{"compound": "N_O defect in amorphous Ga2O3", "system": "Ga–O bond distances of 1.82, 1.87 and 2.16 Å at this oxygen site before the defect is introduced", "method": "hybrid DFT (HSE06)", "remark": "a learned potential made the glass; not checked against measurements, and a related check on crystals missed; one site in one model", "charge-state transition level (+1/-1) referenced to the VBM [eV]": 1.79}
{"compound": "sellaite (MgF2)", "system": "Mg-site In", "method": "DD-RSH-CAM", "remark": "the host's gap may be too wide; this method missed its lab check", "charge-state transition level (+1/-1) referenced to the VBM [eV]": 10.39, "charge-state transition level (+1/-1) under the CBM [eV]": 3.82}
{"compound": "zinc-blende GeSi", "system": "Si-site Sb", "method": "HSE06 + a hydrogenic model with r²SCAN's band mass", "remark": "this method missed its lab check", "charge-state transition level (+1/0) referenced to the VBM [eV]": 1.07, "charge-state transition level (+1/0) under the CBM [eV]": 0.02}
{"compound": "GaN", "system": "Ga-site Na, net magnetization 1 μB (q = -1), 0 μB (q = -2)", "method": "HISS", "remark": "this method missed its lab check", "charge-state transition level (-1/-2) referenced to the VBM [eV]": 1.66, "charge-state transition level (-1/-2) under the CBM [eV]": 2.40}